| crystal | space group | theory | ν of the strongest IR band [cm⁻¹] | highest infrared intensity among the vibrational modes [km/mol] | total infrared intensity [km/mol] | highest LO frequency of the IR-active modes [cm⁻¹] |
|---|---|---|---|---|---|---|
| monoclinic rubidium tantalate | - | r2SCAN | 251 | 723 | 5316 | 881 |
| triclinic AlGaZnTeSe3 | P1, triclinic | r2SCAN+rVV10 and r2SCAN | 342 | 326 | 1681 | 378 |
| rhombohedral barium zirconium borate | R-3, rhombohedral | r2SCAN | 1232 | 7323 | 11362 | 1401 |
| Y3Cu3Sb4 | I-43d | r2SCAN | 149 | 1301 | 1791 | 204 |
| tetragonal copper indium gallium sulfide (Cu2InGaS4) | I-4, tetragonal | r2SCAN | 305 | 546 | 1914 | 365 |
| orthorhombic yttrium(III) selenide | Fddd, orthorhombic | r2SCAN+rVV10 and r2SCAN | 156 | 344 | 1772 | 250 |
| monoclinic strontium bismuth sulfide (SrBi4S7) | Cm, monoclinic | r2SCAN+rVV10 and r2SCAN | 164 | 1996 | 9301 | 297 |
| ilmenite-type magnesium metastannate | - | r2SCAN | 344 | 947 | 3223 | 693 |
| orthorhombic MnBPO | Pmc21, orthorhombic | r2SCAN+U and HSE06 | 945 | 1343 | 3883 | 1043 |
| triclinic CuEr2Ge4O12 | P-1, triclinic | r2SCAN and HSE06 | 761 | 2051 | 11980 | 910 |
| dittmarite-type KNiPO4·H2O | - | r2SCAN+U and HSE06 | 3543 | 1061 | 6266 | 3570 |
| CdZnSe2 | Cm | r2SCAN+rVV10 and r2SCAN | 177 | 133 | 666 | 239 |
| orthorhombic NiBiB3O7 | Aem2, orthorhombic | r2SCAN+U and HSE06 | 1129 | 3697 | 11751 | 1316 |
| tetragonal Ni(VO)2(PO4)2·4H2O | I4/m, tetragonal | r2SCAN+U and HSE06 | 3518 | 8645 | 25061 | 3604 |
| orthorhombic distrontium cerate | Pbam, orthorhombic | r2SCAN | 262 | 1931 | 5336 | 555 |
| Sc4Ti3O12 | P1 | r2SCAN | 381 | 1983 | 26670 | 805 |
| Mo3Te4Se2 | P-6m2 | r2SCAN+rVV10 and r2SCAN | 241 | 567 | 678 | 337 |
| triclinic NaClO4·2H2O | P-1, triclinic | r2SCAN+rVV10 and r2SCAN | 3607 | 766 | 6018 | 3767 |
| tetragonal lanthanum silver telluride (La5AgTe8) | I-4, tetragonal | r2SCAN+rVV10 and r2SCAN | 105 | 480 | 3457 | 165 |
| LiTbP4O12 | C2/c | r2SCAN | 1035 | 2811 | 13330 | 1338 |
| SrGeSe3 | C2/m | r2SCAN+rVV10 and r2SCAN | 316 | 270 | 973 | 339 |
| Y2Mo4O15 | P21/c | r2SCAN | 862 | 2586 | 18650 | 999 |
| orthorhombic barium calcium zinc antimonide (BaCaZnSb2) | Cmc21, orthorhombic | r2SCAN+rVV10 and r2SCAN | 156 | 265 | 1111 | 233 |
| hexagonal La3Ba2Si3O12F | P63/m, hexagonal | r2SCAN | 905 | 5169 | 15095 | 984 |
| rhombohedral SrMnB2O6 | R-3, rhombohedral | r2SCAN+U and HSE06 | 1195 | 8006 | 11711 | 1379 |
| tetragonal barium copper tungsten oxide (Ba2CuWO6) | I4/mmm, tetragonal | r2SCAN and HSE06 | 584 | 3214 | 11209 | 746 |
| trigonal magnesium palladium fluoride (MgPdF6) | P-31c, trigonal | r2SCAN | 573 | 769 | 2225 | 676 |
| orthorhombic calcium indium aluminum oxide (Ca2InAlO5) | Cmc21, orthorhombic | r2SCAN | 314 | 990 | 6280 | 784 |
| CaBi6O4(PO4)4 | P-1 | r2SCAN | 978 | 4551 | 31076 | 1119 |
| La2SnSe4 | C2/m | r2SCAN+rVV10 and r2SCAN | 139 | 587 | 2818 | 216 |
| orthorhombic barium magnesium selenide (Ba2MgSe3) | Pnma, orthorhombic | r2SCAN+rVV10 and r2SCAN | 254 | 247 | 1320 | 313 |
| rhombohedral strontium calcium antimonide (SrCa8Sb6) | R-3, rhombohedral | r2SCAN+rVV10 and r2SCAN | 189 | 1557 | 3834 | 222 |